formula	space group	system	method	remark	result	measured
hafnon (HfSiO₄)	-	-	PBE0	-	calculated E_g^dir 8.40 eV; calculated SOC-corrected band gap 8.02 eV; theoretical density 6.94 g/cm3; formation energy with respect to competing phases -24 meV/atom	density 7 g/cm³ (tetragonal, 298 K); HfSiO4 (amorphous): band gap 6.0 eV
Sc4MgFe2Ni	R3m	-	DFT (r2SCAN)	-	K_0 70 GPa	-
W₃S₇	C2, #5	-	r2SCAN+rVV10	-	formation energy from the elements -0.81 eV atom⁻¹	-
LaYCo2C2	Cm	-	PBEsol+DMFT at 600 K with a fixed double counting	-	magnetic-ion share of the DMFT DOS at the gap edge where that share is smaller (0 if gapless or if a wide band sets the gap) 0.00 %	-
Ba₂PF	C2/m, #12	-	DFT (r2SCAN)	-	average volume per atom 29.6 Å³/atom	-
Ba5Zr2P3	I4/mmm	-	DFT (r2SCAN)	-	net spin moment 0.00 μ_B/atom	-
HoMnPS	P4/nmm	-	r2SCAN+rVV10	4f moments left out	max. atomic moment 3.99 Bohr magnetons; magnetization 0.00 T; magnitude of the spin polarisation of the Fermi-level density of states 0.00 %; magnetic energy difference ΔE = E_other − E_FM (lowest-energy other order) -153 meV per magnetic atom	-
PrY₃H₆	P3̄m1, #164	-	r2SCANh	-	formation energy from the elements -0.72 eV atom⁻¹	-
Na₂HgSn	P6₃/mmc, #194	(101̄1) surface	r2SCAN+rVV10	-	E_vac − E_F 2.85 eV	-
NbWCo₂	P3̄, #147	-	DFT (r2SCAN)	-	magnetization 0.63 T; magnitude of the spin polarisation of the Fermi-level density of states 21 %; magnetic energy difference ΔE = E_other − E_FM (lowest-energy other order) -10 meV per magnetic atom	-
YZnGaO4	P-1	-	DFT (r2SCAN)	-	average volume per atom 12.3 Å³/atom	-
CrNiSi2	P21	-	DFT (r2SCAN)	-	formation energy from the elements -0.29 eV atom⁻¹	-
BaV₂As₂	I4/mmm, #139	-	DFT (r2SCAN)	-	theoretical density 5.81 g/cm3; energy of cohesion 4.30 eV atom⁻¹; total DOS at the Fermi energy 0.416 per eV per atom	-
Sr2Os2O7	Fd-3m	-	DFT (r2SCAN)	-	shear modulus 92 GPa; modulus of elasticity in tension 234 GPa	-
Zr₄W₄Re₅	C2/m, #12	-	DFT (r2SCAN)	-	formation energy from the elements -0.26 eV atom⁻¹	-
Hg₂S₂O₇	P2, #3	-	DFT (r2SCAN)	-	net spin moment 0.00 μ_B/atom	-